{"compound": "CuZnFe₄O₈", "space_group": "R3m, no. 160", "method": "r²SCAN", "remark": "the magnetic order is undecided", "net magnetic moment μ [μB per atom]": 0.79, "observed": "Cu0.5Zn0.5Fe2O4 (alloy, Fd-3m): saturation moment per atom 0.671 μB"}
{"compound": "NaCu2S2", "space_group": "I4/mmm", "method": "r²SCAN", "theoretical density [g/cm³]": 4.09, "cohesion energy [eV per atom]": 3.55, "DOS at the Fermi level [per eV per atom]": 0.596}